Simulation summary

[PET-OMat-S (machine-learned potential)] tetragonal NiFe2Si in #123: lowest optical phonon at the zone centre (negative if imaginary) = 148.5 cm⁻¹
[PET-OMAD-S (machine-learned potential)] Cu3Bi in R-3m: lowest optical phonon at the zone centre (negative if imaginary) = 36.06 cm⁻¹